[hybrid DFT (HSE06)] monoclinic Hg2PbO4 (C2/m, No. 12): sulfidation energy with H2S = -8.49 eV per H₂S